With r2SCAN+SOC, we obtain for ZrVMo$_2$N$_4$ (P2/m) a near-Fermi-level density of states (DOS, window half-width ≈ 0.4 eV) of 0.447 states/eV per atom.
Calculations on neutral titanium on the hafnium site in ordered Hf$_{0.5}$Ti$_{1.5}$C (P6$_3$/mmc) (48-atom supercell) with DFT-HSE06 yield a near-Fermi-level density of states (DOS, window half-width ≈ 0.4 eV) of 0.411 states/eV per atom.
Calculations on a germanium-on-platinum substitution in Cu3Au-type Pt$_3$In (1 out of 24) with r2SCAN+SOC yield a near-Fermi-level density of states (DOS, window half-width ≈ 0.4 eV) of 0.472 states/eV per atom.
Calculations on a lead-on-magnesium substitution in CaMg$_2$Ir (Cmcm) (1 out of 16) with WC yield a near-Fermi-level density of states (DOS, window half-width ≈ 0.4 eV) of 0.472 states/eV per atom.